DFT results

Within PBEsol, NaNpCO₅ (Pmn2₁, orthorhombic) is found to have a largest single-site spin moment (m_max) of 1.514 μB.
Within PBEsol, a neutral vanadium antisite on the yttrium site in scheelite-type yttrium vanadate (24-site supercell) (remark: doubtful: differences from other cells or methods may come from unequal k-meshes, smearings or other settings) is found to have a largest single-site spin moment (m_max) of 1.402 μB.
A (0 0 1) slab of nickel(II) tungstate (NiWO₄) (P2₁/c, monoclinic) (10.0 Å thin film) was studied in HSEsol, where its largest single-site spin moment (m_max) equals 1.716 μB.
Within TASK, a neutral tin vacancy in PdSnSe₃ (C2/m, monoclinic) (30-site supercell) is found to have a largest single-site spin moment (m_max) of 0.462 μB.
Within HSEsol, a (0 1 0) slab of ferrous niobate (FeNb₂O₆) (C2/m, monoclinic) (5.6 Å thin film) is found to have a largest single-site spin moment (m_max) of 3.578 μB.
MoGaO4 (I41md) was studied in HSE06, where its largest single-site spin moment (m_max) equals 0.623 μB.
An atomically thin sheet of plutonium(III) bromide (PuBr₃) (Cmcm, orthorhombic) (2-layer) was studied in LDA (VWN), where its largest single-site spin moment (m_max) equals 4.924 μB.
A (101̄0) slab of rubidium iron molybdate (RbFeMo₂O₈) (P3̄, trigonal) (4.9 Å thin film) was studied in HSEsol (remark: not the ground state), where its largest single-site spin moment (m_max) equals 2.619 μB.